Formula  Symmetry  System  Method  Remark  Result
α-cristobalite SiO<sub>2</sub>(101), θ(F) = 4.9 nm⁻²  -  ligand transfer F* + BBr3 → Br* + BFBr2, which hands Br to a top Si atom (originally bonded to 3 O and 1 F), lateral cell area of 1.63 nm²  transition-state theory on ωB97M-V//r2SCAN+rVV10  r2SCAN+rVV10 missed its lab check on barriers  log10 of the gas-surface reaction rate per open site in s⁻¹ at 1 Torr and 150 °C, gas phase as the initial state -12.4; log10 of the gas-surface reaction rate per open site in s⁻¹ at 1 Torr and 250 °C, gas phase as the initial state -10.0; log10 of the gas-surface reaction rate per open site in s⁻¹ at 1 Torr and 350 °C, gas phase as the initial state -8.3; log10 of the surface reaction rate constant in s⁻¹ at 150 °C, from the adsorbed state -4.9; log10 of the surface reaction rate constant in s⁻¹ at 250 °C, from the adsorbed state -1.7; log10 of the surface reaction rate constant in s⁻¹ at 350 °C, from the adsorbed state 0.5
NiSi2  Fm-3m  interstitial Si, in an open site, not as a dumbbell, lowest such form found  r2SCAN + dilute-defect thermodynamics  not checked against measurements; which defect holds an off-stoichiometry is unsure  apparent defect formation energy at 300 °C, stoichiometric composition 4.15 eV; effective formation energy at 300 °C with 0.2 at.% excess Ni 4.60 eV; effective formation energy at 300 °C with 0.2 at.% excess Si 3.85 eV